With r2SCAN, we obtain for Ga9As8N (P1, #1) a binding energy of a hydrogen-like donor of 2.7 meV, an orbital radius of a hydrogen-like donor of 178.3 Å and a static permittivity that screens a point charge of 15.1. Calculations on Mg2Ga2S5 (P-3m1, #164) with r2SCAN+rVV10 yield a binding energy of a hydrogen-like donor of 44.5 meV, an orbital radius of a hydrogen-like donor of 17.3 Å and a static permittivity that screens a point charge of 9.4. With r2SCAN, we obtain for calcio-olivine (Ca2SiO4) a binding energy of a hydrogen-like donor of 209.0 meV, an orbital radius of a hydrogen-like donor of 4.83 Å and a static permittivity that screens a point charge of 7.6. Calculations on wurtz-kesterite Cu2ZnSiS4 with r2SCAN yield a binding energy of a hydrogen-like donor of 44.5 meV, an orbital radius of a hydrogen-like donor of 18.5 Å and a static permittivity that screens a point charge of 8.7. Calculations on BaHf(BO3)2 (R-3, #148) with r2SCAN yield a binding energy of a hydrogen-like donor of 241.1 meV, an orbital radius of a hydrogen-like donor of 2.8 Å and a static permittivity that screens a point charge of 12.8. With r2SCAN, we obtain for NaCaRhH6 (F-43m) a binding energy of a hydrogen-like donor of 132.68 meV, an orbital radius of a hydrogen-like donor of 6.7 Å and a static permittivity that screens a point charge of 8.5. Calculations on AgIn5Se8 (P-42m, #111) with r2SCAN+rVV10 yield a binding energy of a hydrogen-like donor of 14.3 meV, an orbital radius of a hydrogen-like donor of 45.1 Å and a static permittivity that screens a point charge of 11.2. Calculations on Ba2ZnSe3 (Pnma) with r2SCAN+rVV10 yield a binding energy of a hydrogen-like donor of 62.7 meV, an orbital radius of a hydrogen-like donor of 9.5 Å and a static permittivity that screens a point charge of 12.3. Calculations on Zn2AuAlS4 (I-42m, #121) with PBEsol yield a binding energy of a hydrogen-like donor of 23.2 meV, an orbital radius of a hydrogen-like donor of 30.7 Å and a static permittivity that screens a point charge of 10.1. With r2SCAN, we obtain for Sr2AlNbO6 (Fm-3m) a binding energy of a hydrogen-like donor of 57.8 meV, an orbital radius of a hydrogen-like donor of 4.67 Å and a static permittivity that screens a point charge of 25.7. Calculations on Ba3P4 (Fdd2, #43) with r2SCAN yield a binding energy of a hydrogen-like donor of 48.5 meV, an orbital radius of a hydrogen-like donor of 9.0 Å and a static permittivity that screens a point charge of 16.7. With r2SCAN, we obtain for Zn3InGaO6 (R3m) a binding energy of a hydrogen-like donor of 33.9 meV, an orbital radius of a hydrogen-like donor of 20.6 Å and a static permittivity that screens a point charge of 10.2. With r2SCAN+rVV10, we obtain for AgIn4AlSe8 (P2) a binding energy of a hydrogen-like donor of 19.3 meV, an orbital radius of a hydrogen-like donor of 35.3 Å and a static permittivity that screens a point charge of 10.6. With r2SCAN, we obtain for Zn4BeS5 (I-4m2, #119) a binding energy of a hydrogen-like donor of 49.8 meV, an orbital radius of a hydrogen-like donor of 17.2 Å and a static permittivity that screens a point charge of 8.4. With r2SCAN, we obtain for double perovskite Ba2MgWO6 (Fm-3m, #225) a binding energy of a hydrogen-like donor of 79.3 meV, an orbital radius of a hydrogen-like donor of 4.5 Å and a static permittivity that screens a point charge of 20.5. Calculations on InSiSe3 (R-3) with r2SCAN yield a binding energy of a hydrogen-like donor of 21.4 meV, an orbital radius of a hydrogen-like donor of 30.1 Å and a static permittivity that screens a point charge of 11.4. Calculations on 3C-GaP with r2SCAN yield a binding energy of a hydrogen-like donor of 37.5 meV, an orbital radius of a hydrogen-like donor of 16.5 Å and a static permittivity that screens a point charge of 11.4. With r2SCAN+rVV10, we obtain for TlIn5Se7 (P21/m) a binding energy of a hydrogen-like donor of 5.6 meV, an orbital radius of a hydrogen-like donor of 43.3 Å and a static permittivity that screens a point charge of 30.0. Calculations on ordered CuGaTe0.5S1.5 (C2, #5) with r2SCAN yield a binding energy of a hydrogen-like donor of 17.4 meV, an orbital radius of a hydrogen-like donor of 37.3 Å and a static permittivity that screens a point charge of 11.1. With r2SCAN+rVV10, we obtain for Na2MgBr2Cl2 (Cmmm) a binding energy of a hydrogen-like donor of 247.0 meV, an orbital radius of a hydrogen-like donor of 6.1 Å and a static permittivity that screens a point charge of 5.1. Calculations on ordered ZnSe0.75S0.25 (P-43m, #215) with r2SCAN yield a binding energy of a hydrogen-like donor of 24.3 meV, an orbital radius of a hydrogen-like donor of 31.9 Å and a static permittivity that screens a point charge of 9.3. Calculations on chalcopyrite ZnGeP2 (I-42d, #122) with r2SCAN yield a binding energy of a hydrogen-like donor of 37.8 meV, an orbital radius of a hydrogen-like donor of 15.4 Å and a static permittivity that screens a point charge of 12.2. With r2SCAN, we obtain for BaCu2S2 (I4/mmm, #139) a binding energy of a hydrogen-like donor of 12.3 meV, an orbital radius of a hydrogen-like donor of 24.4 Å and a static permittivity that screens a point charge of 22.5. With r2SCAN, we obtain for chalcopyrite CuGaS2 a binding energy of a hydrogen-like donor of 26.3 meV, an orbital radius of a hydrogen-like donor of 28.0 Å and a static permittivity that screens a point charge of 9.7. Calculations on Mg2GeSiN4 (Pc) with r2SCAN yield a binding energy of a hydrogen-like donor of 67.9 meV, an orbital radius of a hydrogen-like donor of 12.5 Å and a static permittivity that screens a point charge of 8.5. Calculations on In2TeS2 (I41md, #109) with r2SCAN yield a binding energy of a hydrogen-like donor of 59.1 meV, an orbital radius of a hydrogen-like donor of 15.4 Å and a static permittivity that screens a point charge of 8.0. With r2SCAN, we obtain for Y2Be2SiO7 (P-421m) a binding energy of a hydrogen-like donor of 134.2 meV, an orbital radius of a hydrogen-like donor of 5.2 Å and a static permittivity that screens a point charge of 10.7. Calculations on ordered In1.5Ga0.5O3 (R-3, #148) with r2SCAN yield a binding energy of a hydrogen-like donor of 26.3 meV, an orbital radius of a hydrogen-like donor of 24.0 Å and a static permittivity that screens a point charge of 11.3. Calculations on monoclinic SrBiO3 with r2SCAN yield a binding energy of a hydrogen-like donor of 7.3 meV, an orbital radius of a hydrogen-like donor of 32.1 Å and a static permittivity that screens a point charge of 30.5. Calculations on BaAlO(BO3) (P21/c, #14) with r2SCAN yield a binding energy of a hydrogen-like donor of 102.2 meV, an orbital radius of a hydrogen-like donor of 7.3 Å and a static permittivity that screens a point charge of 10.4. Calculations on ordered Mg0.25Cd0.75Se (P-43m, #215) with r2SCAN+rVV10 yield a binding energy of a hydrogen-like donor of 25.4 meV, an orbital radius of a hydrogen-like donor of 32.0 Å and a static permittivity that screens a point charge of 8.8. With r2SCAN+rVV10, we obtain for KTl2BSe3 (P21/m, #11) a binding energy of a hydrogen-like donor of 28.3 meV, an orbital radius of a hydrogen-like donor of 13.5 Å and a static permittivity that screens a point charge of 19.3.